Computed values

As1 Pd3 (P4$_{2}$/n) by hybrid DFT (HSE06) → mass per unit volume 10.76 g/cm^3, E$_{compound}$ − E$_{competing}$ phases 15 meV/atom; vs measured: As1 Pd3 (tetragonal, I-4): density = 10.88 g/cm³ (synthetic)
O48 Si1 W12 Y11 (P1) by hybrid DFT (HSE06) → mass per unit volume 7.08 g/cm^3, E$_{compound}$ − E$_{competing}$ phases 172 meV/atom
Se7 Ta3 (P$\bar{3}$) by r²SCAN+rVV10 → mass per unit volume 7.73 g/cm^3, E$_{compound}$ − E$_{competing}$ phases 45 meV/atom, cohesive energy (E$_{coh}$) 5.22 eV/atom, density of states at the Fermi level 0.56 per eV per atom
Ca9YCu8O16Cl4 (Cmmm) by r²SCAN+rVV10 → mass per unit volume 4.54 g/cm^3, E$_{compound}$ − E$_{competing}$ phases 15 meV/atom, cohesive energy (E$_{coh}$) 5.09 eV/atom, density of states at the Fermi level 0.09 per eV per atom
Ca1 O1 Sc2 (P4/nmm) by DFT (r2SCAN) → mass per unit volume 3.12 g/cm^3, cohesive energy (E$_{coh}$) 4.79 eV/atom, density of states at the Fermi level 0.47 per eV per atom
Ca9 Cd1 O10 (C2/m) by DFT (r2SCAN) → mass per unit volume 3.84 g/cm^3, E$_{compound}$ − E$_{competing}$ phases 0 meV/atom, cohesive energy (E$_{coh}$) 5.44 eV/atom
Cd1 Cs4 Hg8 Pb1 S16 Tl2 (F222) by DFT (r2SCAN) → mass per unit volume 5.56 g/cm^3, E$_{compound}$ − E$_{competing}$ phases 38 meV/atom, cohesive energy (E$_{coh}$) 2.47 eV/atom
Gd1 Nb1 O16 Zr6 (P1) by DFT (r2SCAN) → mass per unit volume 6.03 g/cm^3, E$_{compound}$ − E$_{competing}$ phases 38 meV/atom, cohesive energy (E$_{coh}$) 7.37 eV/atom